First-principles data

r²SCAN run on tetragonal Cs2CaSnH6 (P4mm) finished: calculated direct band gap = 0.62 eV
r²SCAN+rVV10 run on trigonal Li2SnTe2 (P-3m1) finished: total magnetic moment per atom = 0.00 μ_B/atom
r²SCAN+rVV10 run on trigonal Li5Cu2Si2 (P-3m1) finished: total magnetic moment per atom = 0.00 μ_B/atom
r²SCAN+rVV10 run on trigonal Li4B3C (P-3m1) finished: mass density = 1.50 g cm⁻³, energy above the convex hull of competing phases = 97 meV per atom, cohesion energy = 4.33 eV/atom, N(EF) = 0.11 per eV per atom
r²SCAN run on CeMg2Si2-type BaPd2As2 finished: ΔHf = -0.85 eV/atom
r²SCAN run on tetragonal LiPdH2 (I4_1/amd) finished: mass density = 5.85 g cm⁻³, cohesion energy = 2.98 eV/atom, N(EF) = 0.077 per eV per atom
r²SCAN run on LiAgPdCl6 (P312) finished: total magnetic moment per atom = 0.00 μ_B/atom
r²SCAN+rVV10 run on rhombohedral TlPb3S3F (R3m) finished: mass density = 7.86 g cm⁻³, energy above the convex hull of competing phases = 25 meV per atom, cohesion energy = 3.68 eV/atom
r²SCAN run on hexagonal Y3B2 (P-6m2) (remark: the magnetic order is undecided) finished: total magnetic moment per atom = 0.14 μ_B/atom
r²SCAN+rVV10, averaged at 300 K run on CsCl-type TlI (Pm-3m) finished: avg. mh* = 0.57 m0
r²SCAN+D4 run on monoclinic LiLuCl4 (P2/c) finished: average volume per atom = 23.6 Å^3/atom
r²SCAN run on tetragonal Hf3Ir (I-42m) finished: ΔHf = -0.58 eV/atom